Computed values

Y6CoBr10 (P-1), -3% uniaxial strain along [100], other dimensions held by GGA-PBEsol -> mean distance to the nearest neighbour 2.727 Å, shortest distance from Co to its first shell of neighbours 2.503 Å, longest distance from Co to its first shell of neighbours 2.616 Å